* neutral Kr atom interacting with a neutral Pd atom in vacuum, lowest electronic state found, classical scattering by the repulsive part of the potential, by centre-of-mass energy: scalar-relativistic ωB97M-V (remark: not checked against measurements) MTCS at 100 eV 4.64 Å², MTCS at 300 eV 3.01 Å², MTCS at 1000 eV 1.69 Å², MTCS at 3000 eV 0.881 Å²
* amorphous Al2O3 with 7.2 OH per nm², reaction [CH3O3S]* + MoO2Cl2 → Cl* + [CH3O3S]MoO2Cl at a full inhibitor layer of methanesulfonic acid (bound by MeSO3H + OH* → CH3SO3* + H2O; 3.6 per nm²), less one molecule per cell,, 1.11 nm² cell, gas at 10 Pa: transition-state theory on rev-vdW-DF2//r²SCAN+rVV10 (remark: not checked against measurements; one patch of a glass that a learned potential made; the slab has a lower form; with estimated vibrations) decadic logarithm of the rate coefficient in s⁻¹ for reaction out of the adsorbed state at 400 °C 0.4
* wurtzite CdS, Ti at an interstitial site: DD-RSH-CAM (remark: this charge state isn't settled) d_NN(Ti–S) at q = +3 2.48 Å, d_NN(Ti–S) at q = +2 2.69 Å
* clean a-InGaZnO4 slab, surface O atom (bonded to Ga, and to Si of the adsorbate; 0.2 Å below the adsorbate-free surface's top heavy atom) beside reacted SiH3(NiPr2) (split into C6H16NSi (on Ga and O) and H (on Zn)), coverage 0.86 per nm²: r²SCAN on r²SCAN+rVV10 geometries (remark: one small patch, and a learned potential made the glass; other products may be lower) Bader atomic charge q(O) in the electronic ground state -1.48 e, Bader charge on O in the core-hole state, including the charge of the hole -0.84 e
* reaction of SnCl4 with SiH2Cl2 to form Sn(SiHCl2)Cl3 and HCl in the gas phase: transition-state theory with Eckart tunneling on r²SCAN-D4//ωB97X-D3(BJ) (remark: not checked against measurements) log10 of the high-pressure-limit rate constant (cm³ molecule⁻¹ s⁻¹) at 100 °C -39.6, log10 of the high-pressure-limit rate constant (cm³ molecule⁻¹ s⁻¹) at 200 °C -34.3, log10 of the high-pressure-limit rate constant (cm³ molecule⁻¹ s⁻¹) at 300 °C -30.7, log10 of the high-pressure-limit rate constant (cm³ molecule⁻¹ s⁻¹) at 400 °C -28.2
* the gas-phase dissociative ionization e⁻ + Ga(CH2Ph)Cl2 → GaCl2⁺ + CH2Ph + 2 e⁻: ωB97M-V//ωB97X-D3(BJ) (remark: not checked against measurements) thermochemical threshold at 0 K 10.78 eV
* β-Si3N4 (space group P6_3/m), Zr diffusing interstitially, path: the lowest for long-range travel along one line, charge +2: DFT-HSE06 (remark: the supercell may bias an open shell's anisotropy; not checked against measurements) biaxial strain sensitivity of the activation energy for migration, (001) plane, tension positive -41 meV/%, minimum strain derivative of the migration barrier over orientations, uniaxial stress along [100] (tensile strain positive) -71 meV/%, maximum strain derivative of the migration barrier over orientations, uniaxial stress along [100] (tensile strain positive) 32 meV/%
* F atom transfer from adsorbed AlH3F to the Al-terminated RuAl(100) surface, leaving AlH3*: RPBE//rev-vdW-DF2 (remark: this method puts whole depositions too far uphill) reaction energy at infinite separation of the adsorbed species 0.41 eV
* SiH* → H* + Si* on Ru(10-11): RPBE//rev-vdW-DF2 (remark: the saddle is mainly another motion than the bond's breaking) intrinsic activation energy of the surface step, from the adsorbed reactant 0.57 eV
* Si0.5Ge0.5(100)-(2×1), one H per dimer atom, with 3.3 H per nm² then replaced by F, 1.23 nm² cell: r²SCAN+rVV10 (remark: one random arrangement of the alloy; this method missed its lab check on level shifts) change in the vacuum level from the unmodified surface, with potentials aligned deep in the slab 0.70 eV
* solid In(iPr-amd)2Cl, molecular crystal, space group C2/c, 2 formula units per primitive cell: r²SCAN-D4//rev-vdW-DF2 (remark: the same calculation in rev-vdW-DF2 missed its lab check on differences between like compounds; melting and decomposition are ignored; this method overstates metal-organics' vapor pressures, on average over tenfold) log10(p_vap/Pa) at 25 °C -3.1, log10(p_vap/Pa) at 125 °C 2.4, log10(p_vap/Pa) at 175 °C 4.2, log10(p_vap/Pa) at 225 °C 5.6, equilibrium sublimation temperature at p = 1 Torr 392 K
* cyclo[CH2CH2CH2CH2CH2]* → cyclo[CH2CH2CH2CH2CH]* + H* on Mo(110): r²SCAN+rVV10//rev-vdW-DF2 (remark: not checked against measurements) reaction energy at infinite separation of the adsorbed species -0.86 eV
* Pt (space group Fm-3m), free-standing 1.8 nm thick (110) film, 13 atomic layers, 300 K, current along [1-10]: r²SCAN on rescaled PBEsol geometries (remark: not checked against measurements) ballistic electrical conductance per unit width with a rigid -0.2 eV shift of the Fermi level 41.7 G₀/nm, ballistic electrical conductance per unit width with a rigid -0.1 eV shift of the Fermi level 44.3 G₀/nm, ballistic electrical conductance per unit width with a rigid +0.1 eV shift of the Fermi level 36.7 G₀/nm, ballistic electrical conductance per unit width with a rigid +0.2 eV shift of the Fermi level 31.8 G₀/nm
* amorphous indium gallium oxide with an atomic In:Ga ratio of 1:1, O atom (bonded to 2 In and 1 Ga; 3.54 Å from the defect) at an O vacancy holding two H (charge +2; as one H on metal and a hydroxyl; the missing O was bonded to 2 In and 1 Ga; nearest metals Ga at 1.9 Å, In at 2.3 Å, In at 2.3 Å, Ga at 3.6 Å and In at 3.7 Å): DFT-r2SCAN (remark: not checked against measurements; a learned potential made the glass; without the cell's charged background, about 0.2 eV higher per unit of positive charge; with the core hole its sign may differ) initial-state O 1s binding energy relative to the average for oxygen in the defect-free film 0.19 eV, initial-state oxygen 1s core-electron binding energy minus that of the same atom without the defect 0.34 eV
* Ta at the Σ5 (310)[001] symmetric tilt grain boundary in fcc Rh, substituting for Rh 2.3 Å from the boundary plane, one solute atom per 0.91 nm²: DFT-r2SCAN (remark: this method missed its lab check) segregation energy relative to a substitutional site in bulk Rh (negative = favorable segregation) -0.10 eV
* H/Si(110) (1 H on each first-layer Si), reaction Si-H* + SiH3Cl → Si-SiH3* + HCl, 1.25 nm² cell: ωB97M-V//r²SCAN+rVV10 (remark: not checked against measurements) reaction energy before product desorption, relative to the separated reactants 0.57 eV, energy of the separated products relative to the separated reactants 0.73 eV, gaseous product desorption energy 0.16 eV
* amorphous multicomponent oxide with In, Ga and Zn cations in a mole ratio of 1:3:6, Ga atom (bonded to 4 O; 2.29 Å from the defect) at interstitial H (charge -1; as a hydroxyl; nearest metals Ga at 2.3 Å, Zn at 2.4 Å, Zn at 2.7 Å, Zn at 2.8 Å and In at 3.0 Å): DFT-r2SCAN (remark: such values missed their lab check; a learned potential made the glass; metals trap two of the electrons, and in HSE06 such forms are almost never as stable as charge +1) ⁷¹Ga quadrupole coupling constant (C_Q) -20.4 MHz, asymmetry η_Q of the quadrupole coupling tensor 0.32
* the aqueous cleavage of the Ge-N bond of Ge(OH)3-NHGe(OH)3 (a cluster model of the oxidised surface of a nitride of Ge) by HF, 3 further explicit waters, etchant at 1 mol/L, associative path: ωB97M-V/C-PCM//B3LYP-D4 (remark: this method missed its lab check; the change with temperature is unreliable) base-10 logarithm of the per-bond Eyring rate in s⁻¹ at 80 °C and an etchant concentration of 1 mol L⁻¹ 5.8
* one Ni atom on free-standing monolayer 1H-MoS2 with one S vacancy in the upper face, at 2% biaxial tension: HSE06+rVV10 on r²SCAN+rVV10 geometries (remark: the same calculation in r2SCAN+rVV10 missed its lab check) binding energy at the most stable site, relative to the free atom (positive = bound) 3.71 eV, transition-state energy for penetration relative to the free atom -0.39 eV, energy relative to an adatom on the pristine sheet at its deepest site -1.33 eV, transition-state energy for passing through the sheet, relative to an adatom on the pristine sheet 1.99 eV
* gaseous MoOF4 in the saturated vapor over solid MoOF4, chain structure, space group P21/c, 8 formula units per primitive cell: PBE0-D4//rev-vdW-DF2 (remark: the same calculation in rev-vdW-DF2 missed its lab check on differences between like compounds; melting and decomposition are ignored) mole fraction at the temperature giving a vapor pressure of 1 Torr 1
* the gas-phase dissociative electron attachment e⁻ + Ga(O)Me → GaO⁻ + CH3: PBE0-D3(BJ)//ωB97X-D3(BJ) (remark: not checked against measurements) thermochemical threshold at 0 K 0.44 eV
* the gas-phase oxidative addition Ir(Me-amd)(CO)2 + NH3 → IrH(Me-amd)(NH2)(CO)2, Me-amd: N,N'-dimethylacetamidinate: PBE0-D3(BJ)//ωB97X-D3(BJ) (remark: the same calculation in ωB97M-V missed its lab check on transition metals' reaction enthalpies) enthalpy of reaction at 298 K 43.1 kJ/mol
* La2Rh2Cd (space group P4/mbm), r2SCAN structure: r²SCAN + Boltzmann transport with a constant mean free path (remark: this method missed its lab check) ordinary R_H at 295 K (H ∥ a, low-field limit, negative if electron-like) -2.85 ×10⁻¹⁰ m³/C, low-field ordinary Hall coefficient R_H at 295 K for B ∥ c -6.17 ×10⁻¹⁰ m³/C, directional mean of the ordinary Hall coefficient for ω_cτ ≪ 1 at 295 K (R_H < 0 for electrons) -3.96 ×10⁻¹⁰ m³/C
* OH-containing amorphous SiO2 (OH/Si molar ratio 1/6, cell composition Si36O75H6), one H2O molecule, at one cell's bottleneck, in a ring of 12 Si and 12 O atoms, centred 2.13 Å from the nearest atom of the undisturbed glass, closest contact H to O 1.93 Å: transition-state theory on r²SCAN+rVV10 (remark: not checked against measurements; the glass is a bond-switching model; a lower path may be missing; uncertain by an order of magnitude or more; a real film may be far more permeable) decadic logarithm of the gas permeability coefficient in mol·m⁻¹·s⁻¹·Pa⁻¹ for that cell at infinite dilution and 200 °C -17.6, decadic logarithm of the gas permeability coefficient in mol·m⁻¹·s⁻¹·Pa⁻¹ for that cell at infinite dilution and 400 °C -17.0